Simulation summary

compound, symmetry, theory, compression modulus [GPa]
AlMoNbV, Ama2, PET-OMAD-S (machine-learned potential), 170
Cl₄CsH₂Rb, I422, PET-MAD-S 1.6 (machine-learned potential), 14